Simulation summary

TlFe2Cl6 (No. 15) by DFT-HSE06 -> theoretical band-gap energy 1.4 eV
Sr2TeBr2 (No. 164) by DFT-HSE06 -> theoretical band-gap energy 3.8 eV
CaHfS3 (Pnma) by DFT-HSE06 -> theoretical band-gap energy 2.3 eV
Gd7Ni2Te2 (Imm2) by DFT-HSE06 -> theoretical band-gap energy 0.0 eV
barium zinc oxide (BaZnO2) (No. 152) by DD-r²SCANH with spin-orbit coupling -> theoretical band-gap energy 5.0 eV
BaSrO2 (No. 166) by HSEsol -> theoretical band-gap energy 3.9 eV
Cu2HgSnSe2S2 (C2) by DFT-HSE06 -> theoretical band-gap energy 0.4 eV
Cu2HgSiSeS3 (No. 8) by r²SCANh -> theoretical band-gap energy 1.3 eV
SrZnOTe (No. 186) by DD-r²SCANH with spin-orbit coupling -> theoretical band-gap energy 3.2 eV
AlGeO3 (P-31m) by an optimally tuned hybrid with spin-orbit coupling -> theoretical band-gap energy 6.3 eV
HfPS (No. 71) by DFT-HSE06 -> theoretical band-gap energy 0.0 eV
Mg2Ge2AsP3 (No. 5) by DFT-HSE06 -> theoretical band-gap energy 2.0 eV